compound; method; remark; result
film of Sb(0001) on NaCl(110); r2SCAN+rVV10 with HSE06 band edges; -; n-SBH 3.34 eV
Pd3Zn on amorphous SiO2; r2SCAN; a learned potential made the glass; "metal gate effective work function 4.790 eV; Φm of the separated electrode 4.743 eV; rigid work of separation 0.457 J/m2"